When orthorhombic In2 S1 Se1 (100) (space group Pmn2_1) (6.1 Å thin film) is calculated with HSE06@PBE, the calculated minimum direct band gap is 1.366 eV. When a freestanding sheet of monoclinic Bi1 Sb3 Se3 Te3 (space group Pm) (N = 2 layers) is calculated with DFT (LDA) (remark: doubtful), the electron affinity is 4.65 eV. We ran PBE+D3(BJ) on In substituting for Mo (site 3 of 4) in Mo4S5Se3 (space group P3m1) (1 in 12) and found that its a-axis lattice constant is 3.240 angstrom, its unit-cell edge length c is 24.41 angstrom, its average distance from the dopant site to its 6 nearest neighbors is 2.612 angstrom and its relative change in mean atomic volume is 1.912 %. We ran DFT-PBEsol on a neutral W-on-Nb antisite in WNbSi4 (space group C2/m) (36-atom cell) and found that its density of electronic states g(E) within roughly 0.4 eV on either side of the Fermi level is 0.259 states/eV per atom.